aqueous conversion of [Ti(H2PO2)(OH)3(H2O)2] (distorted octahedral, singlet, ligand bound by 1 O) to [TiO(H2PO2)(OH)(H2O)2] (trigonal bipyramidal, singlet, ligand bound by 1 O), balanced by liquid water; ligand, in any protonation state: hypophosphite / r2SCAN-D4/SMD//B3LYP-D4 with no outer waters (remark: not checked against measurements) / standard Gibbs energy change at 25 °C: 17.3 kJ/mol
aqueous conversion of [TiO(C3H2O4)(H2O)3] (distorted octahedral, singlet, ligand bound by 2 carboxyl O) to [Ti(C3H2O4)(OH)2(H2O)2] (octahedral, singlet, ligand bound by 2 carboxyl O), balanced by liquid water; ligand, in any protonation state: malonate / PBE0-D3(BJ)/SMD//B3LYP-D4 with no outer waters (remark: not checked against measurements) / standard Gibbs energy change at 25 °C: -7.2 kJ/mol
aqueous conversion of [Bi(C2H3N3)(OH)(H2O)4]²⁺ (pentagonal pyramidal, singlet, ligand bound by 1 ring N, protonated at ring N) to [Bi(C2H3N3)(OH)(H2O)3]²⁺ (square pyramidal, singlet, ligand bound by 1 ring N, protonated at ring N), balanced by liquid water; ligand, in any protonation state: 1,2,4-triazole / r2SCAN-D4/SMD//B3LYP-D4 with no outer waters (remark: not checked against measurements) / standard Gibbs energy change at 25 °C: 0.3 kJ/mol
aqueous conversion of [CoCl6]³⁻ (octahedral, singlet) to [CoCl6]³⁻ (octahedral, quintet) / PBE0-D3(BJ)/SMD//B3LYP-D4 with no outer waters (remark: not checked against measurements; a closed shell was kept, though an open one is lower) / standard Gibbs energy change at 25 °C: -38.2 kJ/mol